DFT-PBEsol gives Li1 Mg7 [P-6m2, hexagonal] a unit cell dimension a of 6.341 angstrom, a lattice parameter c of 5.059 angstrom, a density ρ of 1.669 g/cc, an average nearest-neighbour interatomic distance of 3.117 angstrom, a smallest first-neighbour distance of lithium of 3.109 angstrom and a longest Li–X distance (X = first-shell neighbor) of 3.171 angstrom.

DFT-PBEsol gives Zr2Nb3N5 [R-3m] (at 20 GPa) a unit cell dimension a of 3.090 angstrom, a lattice parameter c of 37.60 angstrom, a density ρ of 8.510 g/cc and an average nearest-neighbour interatomic distance of 2.172 angstrom.

DFT-PBEsol predicts that ReSb4 [P-1] (+1% biaxial strain in the (100) plane) has a unit cell dimension a of 6.317 angstrom, a b lattice parameter of 7.123 angstrom, a lattice parameter c of 7.170 angstrom, a density ρ of 8.472 g/cc, an average nearest-neighbour interatomic distance of 2.654 angstrom and a smallest first-neighbour distance of rhenium of 2.630 angstrom.

DFT-PBE predicts that C6 Ta5 V1 [P-3m1, trigonal] (+3% uniaxial strain parallel to [11-20]) has a unit cell dimension a of 3.152 angstrom, a lattice parameter c of 15.16 angstrom, a density ρ of 12.86 g/cc, an average nearest-neighbour interatomic distance of 2.199 angstrom, a smallest first-neighbour distance of carbon of 2.144 angstrom and a longest C–X distance (X = first-shell neighbor) of 2.264 angstrom.

DFT (r2SCAN) gives ordered Ta₀.₅Nb₀.₅As₀.₅P₀.₅ [Imm2, orthorhombic] (-2.4% (010) biaxial strain) a unit cell dimension a of 3.295 angstrom, a b lattice parameter of 3.479 angstrom, a lattice parameter c of 11.32 angstrom, a density ρ of 9.713 g/cc, an average nearest-neighbour interatomic distance of 2.531 angstrom and a smallest first-neighbour distance of tantalum of 2.492 angstrom.

PBE+D3(BJ) gives ordered Hf₀.₅Zr₀.₅SiO₄ [C2/m, monoclinic] a unit cell dimension a of 14.34 angstrom, a b lattice parameter of 3.050 angstrom, a lattice parameter c of 6.891 angstrom, a density ρ of 5.006 g/cc, an average nearest-neighbour interatomic distance of 1.788 angstrom and an interaxial angle β in the conventional cell of 92.75 degrees.

DFT-PBEsol gives HfZr3O8 [Amm2] (-1.5% biaxial strain in the (001) plane) a unit cell dimension a of 3.525 angstrom, a b lattice parameter of 7.047 angstrom, a lattice parameter c of 10.40 angstrom, a density ρ of 7.457 g/cc, an average nearest-neighbour interatomic distance of 2.056 angstrom and a smallest first-neighbour distance of oxygen of 2.046 angstrom.

PBE+D3(BJ) predicts that Mo1 Nb1 S4 [P-6m2, hexagonal] has a unit cell dimension a of 3.226 angstrom, a lattice parameter c of 11.97 angstrom, a density ρ of 4.879 g/cc, an average nearest-neighbour interatomic distance of 2.433 angstrom, a smallest first-neighbour distance of sulfur of 2.415 angstrom and a longest S–X distance (X = first-shell neighbor) of 2.451 angstrom.

DFT-PBE predicts that ordered Sc₀.₇₅In₀.₂₅N [R-3m, rhombohedral] (-0.75% uniaxial strain parallel to [1-100]) has a unit cell dimension a of 3.218 angstrom, a lattice parameter c of 31.44 angstrom, a density ρ of 5.378 g/cc, an average nearest-neighbour interatomic distance of 2.255 angstrom, a smallest first-neighbour distance of indium of 2.313 angstrom and a longest In–X distance (X = first-shell neighbor) of 2.330 angstrom.

DFT-PBEsol predicts that Al2 La1 O6 Y1 [Fm-3m, cubic] has a unit cell dimension a of 7.453 angstrom, a density ρ of 6.061 g/cc and an average nearest-neighbour interatomic distance of 2.018 angstrom.

DFT (r2SCAN) predicts that Cl1 Cs1 O3 [Pnma, orthorhombic] (+1.2% (001) biaxial strain) has a unit cell dimension a of 14.21 angstrom, a b lattice parameter of 6.086 angstrom, a lattice parameter c of 5.131 angstrom, a density ρ of 3.239 g/cc, an average nearest-neighbour interatomic distance of 1.820 angstrom and a smallest first-neighbour distance of cesium of 3.142 angstrom. Measurements on unstrained Cl1 Cs1 O3 (hexagonal, R3m) find a density of 3.57 g/cm³ (298 K).

DFT-PBEsol gives B3 N2 P1 [Cm, monoclinic] (+2.4% uniaxial strain parallel to [010]) a unit cell dimension a of 10.16 angstrom, a b lattice parameter of 2.828 angstrom, a lattice parameter c of 6.745 angstrom, a density ρ of 3.264 g/cc, an average nearest-neighbour interatomic distance of 1.639 angstrom and a smallest first-neighbour distance of boron of 1.538 angstrom.